Computed values

With DFT-r2SCAN, we obtain for a Ge<sub>6</sub>N<sub>11</sub>Y<sub>3</sub>(110) slab (P4bm, #100) a γ<sub>surf</sub> of 1.8 J m⁻².

With r2SCAN+rVV10, we obtain for the (210) surface of Nb5Sb4 (I4/m) (remark: perhaps lowered by a distortion) a γ<sub>surf</sub> of 1.2 J m⁻².

Calculations on pyrochlore Er<sub>2</sub>O<sub>7</sub>V<sub>2</sub> with DFT-r2SCAN yield a shear modulus of 101 GPa and an E of 262 GPa.

With DFT-r2SCAN, we obtain for a La<sub>2</sub>O<sub>4</sub>Zn(100) slab (Cmce, #64) a γ<sub>surf</sub> of 0.9 J m⁻².

Calculations on Cu<sub>2</sub>ScTe<sub>4</sub>Y (P2/m, #10) with DFT-r2SCAN yield a r2SCAN phonon thermal conductivity in the a direction at 300 K from Boltzmann transport theory of 1.37 W/mK, a b-axis lattice thermal conductivity at 300 K from the Boltzmann transport equation with r2SCAN of 2.32 W/mK, a κ<sub>L</sub> along c at 300 K (r2SCAN-BTE) of 1.58 W/mK, a thermal-conductivity-weighted median phonon mean free path at 300 K from r2SCAN BTE calculations of 33.0 nm, a κ<sub>L</sub> (avg., isotopically pure, 300 K, r2SCAN-BTE) of 1.77 W/mK and a relative weight of four-phonon processes in the scattering of heat-conducting phonons at 300 K (r2SCAN Boltzmann transport) of 16.9 %.

Calculations on La3Si6N11 (P4bm) with Meep, on r2SCAN with the gap of HSE06 yield a wire grid polarizer contrast ratio at 193 nm of 31.8 dB and a wire grid polarizer transmission (193 nm) of 23 %.

Calculations on FePd<sub>8</sub> (I4/mmm, #139) with r2SCAN, for the best-conducting or the mean polarisation yield a lowest plasmon resonance energy (max-conductivity or avg. polarization) of 7.78 eV.

With r2SCAN+rVV10, we obtain for cinnabar-type HgSe (P3<sub>2</sub>21, #154) a net magnetization of 0.0 μB/atom.

With r2SCAN, harmonic, we obtain for Sr6CdHf(BO3)6 (R-3) (element: Sr) a square root of the one-axis MSD of strontium atoms at 298 K calculated with the r²SCAN functional of 0.091 Å.

Calculations on Ac<sub>2</sub>Hg<sub>2</sub>Sn<sub>3</sub> (C2/m, #12) with DFT-r2SCAN yield a volume per atom of 30 Å³ per atom.

With r2SCAN+rVV10, we obtain for InRbTe<sub>2</sub> (I4/mcm, #140) a calculated Kane energy E<sub>P</sub> of the lowest direct interband transition of 0.00 eV.

Calculations on Mg2In2Te5 (P-3m1) with r2SCAN+rVV10 yield a net magnetization of 0.0 μB/atom.